Calculated properties

B2 ScAg (space group Pm-3m); r2SCAN meta-GGA; electron-phonon coupling constant λ 0.378; electrons' mean free path at 300 K 5.364 nm